crystal	space group	case	theory	calculated Eg [eV]
CrWRh10	Cm	on the lattice of CrWCo10	HSE06	0.00
ZrPdSi	Pnma	at 2 GPa	PBEsol	0.00
KAlSeTe	P2221	-	DSH	3.54
Ti3Co5	Cmmm	+1% uniaxial strain along [001], other dimensions held	PBEsol	0.00